DFT results

pristine (0001) facet of β-phase Si3N4, etch step *Si + *NH2 + HBr(g) → *Si-Br + NH3(g) (HBr turning NH2 into NH3; once the site has reacted with 2 HBr), A_cell = 1.50 nm² | r2SCAN+rVV10 (remark: not checked against measurements; the surface is metastable, as it has a lower form) | activation energy from the adsorbed state 0.66 eV | energy of the transition state with respect to the infinitely separated reactants -0.20 eV | E(TS) − E(adsorbed products) 1.97 eV
α-cristobalite SiO2(101) with 4.9 single silanols per nm², etch step (*NH)SiF2(CH3) + HF(g) + NH3(g) → *NH2 + NH3(g) + SiF3(CH3)(g) (HF breaking the last Si-N back bond, with NH3 as the proton's relay), 1.63 nm² cell | rev-vdW-DF2//r2SCAN+rVV10 (remark: r2SCAN+rVV10 missed its lab check on barriers; a lower path may exist; a proton is already shared or passed in the adsorbed state) | activation energy from the adsorbed state 0.64 eV